Calculated properties

crystal & system & theory & remark & energetically most favorable coverage on a per-molecule basis (out of 3.22, 4.02 and 4.6) [molecules/nm²] \\
\hline
(111) face of bare rhodium & ordered monolayer of the sulfonic acid C4H10O3S (R-SO3H → RSO3* + ½ H2, R = butyl) & rev-vdW-DF2 & this kind of calculation missed its lab check & 3.22 \\